optB88-vdW predicts that a (11-20) film of CoPt (about 8 Å thick ({110} on the underlying cubic axes), with Ni for the outermost Co) has a net magnetization of 0.93 Bohr magnetons per atom.

PBE+rVV10L gives the (101̄0) facet of trigonal TaMoN₂ in P3̄m1 (film thickness 7.5 Å) a DOS within ~0.2 eV of EF of 0.454 states/eV per atom.

PBEsol gives tetragonal ordered Ga₀.₂Al₀.₈P in I4̄ a formation enthalpy of -0.54 eV atom⁻¹.

MACE-MPA-0 (machine-learned potential) predicts that cubic SmScIr₄ in F4̄3m has a formation enthalpy of -0.73 eV atom⁻¹.

r2SCAN+D3(BJ) gives a sheet of Sb2OS2 in C2/m (1 layer) a calculated energy gap of 2.23 eV.

PBE+D3(BJ) gives the (100) facet of orthorhombic ordered Ge₀.₅Si₀.₅O₂ in Cmmm (film thickness 12.1 Å) a calculated smallest valence-to-conduction band gap at the same k-point of 2.877 eV.

PBE predicts that trigonal Pd₂In₃ in P3̄m1 has a volume of 20.6 Å^3/atom.

PBEsol gives the (112̄0) facet of trigonal MnSiSb₂ in P3m1 (film thickness 8.1 Å) a DOS within ~0.2 eV of EF of 0.645 states/eV per atom, a spin polarization near the Fermi level of -5.42 % and a maximum atom-resolved spin moment of 3.206 Bohr magnetons.

rVV10 gives tetragonal Sr₂TiTaO₆ in P4/mmm a DOS within ~0.4 eV of EF of 0.213 states/eV per atom.

LDA predicts that the (010) surface of Ge2STe in Cm (6.0 Å film) has an electron affinity (EA) of 4.36 eV.

r2SCAN gives a neutral As-site vacancy (V(As)) (site 1 of 3) in triclinic NaH₂As₃O₉ in P1̄ (supercell size: 30 atoms, reference: pure elements) (remark: doubtful: it includes the strain energy of another functional's geometry) a formation energy E_f of 8.58 eV.

rev-vdW-DF2 predicts that tetragonal ordered Hf₀.₂₅Zr₀.₂₅Ti₀.₅O₂ in I4̄ (remark: doubtful: it includes the strain energy of another functional's geometry) has an alloy formation enthalpy from the I4̄2m parent compounds HfZr₃O₈ and HfTi₃O₈ of -48.87 meV/atom.

PBE gives C on the N site (C(N)) (site 2 of 2) in β-tin(IV) nitride (1 out of 16) a lattice parameter a of 9.002 Å, a length of lattice vector c of 3.465 Å, a mean distance between the dopant and its 3 nearest neighbours of 2.125 Å and a change in average atomic volume of 1.171 %.

SevenNet-0 (machine-learned potential) predicts that trigonal La₂NbCrGe₆ in P3̄m1 has a volume of 20.2 Å^3/atom.

PBE+D3(BJ) predicts that monoclinic ordered Hf₀.₅Zr₀.₅TaTe₄ in P2/m has a DOS within ~0.4 eV of EF of 0.478 states/eV per atom.

PBEsol predicts that Li substituting for Cu (site 3 of 3) in AuCuSn2 in P3m1 (1 in 9) has a substitution energy of -0.36 eV.

PBE predicts that the (0001) surface of Ni2In3 in P-3m1 (16.1 Å film) has a work function φ of 4.16 eV.

PBEsol gives the (11-20) surface of CuPt-ordered InGaSb2 in R3m (6.7 Å film) a surface energy of 0.49 J/m^2.

GLLB-SC predicts that a neutral Mg interstitial in RbMgH3 in Pm-3m (40-atom cell) (remark: doubtful) has a calculated widest gap in the density of states around EF of 2.255 eV.

PBE+D3 gives neutral antisite Cu on the Sb sublattice (Cu(Sb)) (5-fold site) in tetragonal SrCu₂Sb₂ in P4/nmm (supercell size: 30 atoms, reference: pure elements) (remark: doubtful: it includes the strain energy of another functional's geometry) a formation energy E_f of 1.74 eV.

PBE+D3(BJ) predicts that an atomically thin sheet of monoclinic WMo₂S₃Se₃ in Cm (layer number N = 1) has a hole effective mass mh* harmonically averaged over directions of 0.582 m₀.

HSE06@PBE predicts that the (112̄0) facet of wurtzite cadmium telluride (film thickness 11.7 Å) has an electron affinity (EA) of 3.76 eV. As measured, CdTe (F-43m) has an electron affinity of 4.28 eV (p-type).

HSE06@PBE gives an atomically thin sheet of orthorhombic silver nitrite in Imm2 (number of layers: 5) an ionization energy of 7.57 eV.

r2SCAN gives monoclinic PdNiSi₂ in P2₁/m a DOS within ~0.2 eV of EF of 0.281 states/eV per atom.

PBE predicts that a (0001) surface slab of CaMg₂Sb₂ (thickness of about 8 Å, with substitution of the outermost Mg by Pb) has an ionization energy of 3.23 eV.

PBE+D3(BJ) gives a sheet of In2SeS in R3m (2 layers) (remark: doubtful) an ionization energy of 6.02 eV.

PBE predicts that Br substituting for Cl in a sheet of ScCl3 (1 in 24) has a lattice parameter a of 6.507 Å, a thickness d from the bottommost to the topmost atom of 3.067 Å, a mean distance between the dopant and its 2 nearest neighbours of 2.662 Å and a relative change in area per atom of 0.413 %.

PBE+D3(BJ) gives a neutral S-site vacancy (V(S)) (2-fold site) in monoclinic ordered P₂S₁.₅Se₁.₅ in Cm (30 atoms/cell) a mean outward NN displacement Δr around the defect of -0.075 Å and a largest displacement magnitude among host-lattice atoms of 0.188 Å.

PBE predicts that the (101̄0) facet of hexagonal TiSiC₂ in P6₃mc (film thickness 11.2 Å) has an electron affinity (EA) of 4.38 eV.

PBE predicts that tetragonal PtAl in P4/mmm has a volume of 14.8 Å^3/atom.

r2SCAN gives Hg on the In site (Hg(In)) in rhombohedral silver indium telluride in R3̄m (1 out of 7) a DOS within ~0.4 eV of EF of 0.448 states/eV per atom.

RPBE predicts that an atomically thin sheet of CdI2-type ferrous bromide (number of layers: 2) has a work function φ of 5.00 eV.